Calculated properties

PBE run on Pt₃Zn in No. 221, with the lattice vectors of Pt₃Sn finished: density of states within about 0.2 eV of the Fermi energy = 0.989 states/eV per atom, Fermi velocity averaged over the Fermi surface = 3.990 10⁵ m/s, G_VRH = 39.71 GPa, Hill-averaged Young's modulus = 106.5 GPa, elastic stiffness constant C11 = 149.5 GPa, elastic stiffness constant C12 = 92.88 GPa
Tersoff (force field) run on R8 Si in No. 148 (remark: without LO-TO splitting) finished: highest optical phonon frequency at Γ = 517 1/cm [experiment: Si (diamond, Fd-3m): highest zone-centre phonon 519.5 cm⁻¹ (Raman)]